DFT results

crystal, symmetry, system, theory, result
orthorhombic C14H8Se2, Pbca, 4 GPa, HSE06+D3, calculated lowest direct bandgap 2.873 eV; harmonic average of the effective mass of holes over crystal directions 0.973 m0
SbSe2, C2/m, "+2% biaxial strain in the (001) plane, other dimensions held", DD-RSH-CAM, calculated lowest direct bandgap 1.166 eV
monoclinic C2N4O4Se3, C2/c, -, revPBE0, calculated lowest direct bandgap 2.590 eV
monoclinic Sn6Pb2Se7S, Cm, -, optB88-vdW, calculated lowest direct bandgap 0.716 eV
triclinic C4H12I4N2, P-1, -, evGW@r²SCAN, calculated lowest direct bandgap 4.583 eV
C4H4N8O2, P21/c, +2.4% uniaxial strain along [001], r²SCAN+D3(BJ), calculated lowest direct bandgap 2.545 eV
orthorhombic Mg2PN3, Cmc2_1, "uniaxially strained by +2.4% along [010], zero transverse strain", DFT (PBEsol), calculated lowest direct bandgap 4.222 eV
orthorhombic Sn3HfO8, C222, -, LAK, calculated lowest direct bandgap 3.416 eV
orthorhombic LiO2I, Cmcm, -, HSE06+D3(BJ), calculated lowest direct bandgap 3.198 eV
Mo2WS6, -, "two-dimensional (2D) nanosheet, isotropic in-plane strain of +3%", hybrid DFT (HSE06), calculated lowest direct bandgap 1.441 eV; harmonic average of the effective mass of holes over crystal directions 2.028 m0; energy relative to the unstrained structure 29.10 meV atom⁻¹; average in-plane stress (tensile positive) 5.092 N/m
Al4As3Sb, P-4m2, -, DFT (LDA), calculated lowest direct bandgap 0.911 eV
rhombohedral As2S2Se, R-3m, +0.75% equibiaxial strain in (0001), DFT (r2SCAN), calculated lowest direct bandgap 1.048 eV